BEEF-vdW predicts that Mn2AuCuN in P4/mmm has a heat of formation of -0.1 eV atom⁻¹.
r²SCAN predicts that Al₃Pt₂Nb in P4/mmm has a heat of formation of -0.8 eV atom⁻¹.
WC gives BaSr4Mg4 in I4/mmm (remark: doubtful: it includes the strain energy of another functional's geometry) a heat of formation of 0.0 eV atom⁻¹.
HSE06 gives Hg₃PbTe₄ in R3m a heat of formation of -0.3 eV atom⁻¹.
SevenNet-0 (machine-learned potential) predicts that Zn₂UGe₂ in I4/mmm has a heat of formation of -0.1 eV atom⁻¹.
PET-OMat-S (machine-learned potential) predicts that AgCo₂Ti₂ in P4/mbm has a heat of formation of -0.2 eV atom⁻¹.
r²SCAN predicts that AgMoZr₂ in P4/mmm has a heat of formation of -0.1 eV atom⁻¹.
MACE-MPA-0 (machine-learned potential) predicts that Mg₂SSe in Pmmn has a heat of formation of -1.3 eV atom⁻¹.
SevenNet-l3i5 (machine-learned potential) predicts that Co₂FeTi₂ in Immm has a heat of formation of -0.3 eV atom⁻¹.
HSE06 gives Cu₅Pt₃ in I4̄m2 (remark: doubtful: it includes the strain energy of another functional's geometry) a heat of formation of -0.2 eV atom⁻¹.
MS1 predicts that Heusler SnCuNi₂ has a heat of formation of -0.1 eV atom⁻¹.
PET-MAD-S 1.6 (machine-learned potential) predicts that HfMgLaAs₃ in P2₁/m has a heat of formation of -1.2 eV atom⁻¹.
PBEsol gives Pb₅S₂Se₂Te in C2/m a heat of formation of -0.5 eV atom⁻¹.
PET-MAD-S 1.6 (machine-learned potential) gives Pt₂Nb₃ in I4/mmm a heat of formation of -0.5 eV atom⁻¹.
r²SCAN predicts that UCo4Sn in F-43m has a heat of formation of 0.1 eV atom⁻¹.
MACE-MPA-0 (machine-learned potential) predicts that CdAgSbS₄ in C2 (ordered C2 structure) (remark: doubtful: it relaxed to a cell whose proportions differ from the given one's by over 8%) has a heat of formation of -0.1 eV atom⁻¹.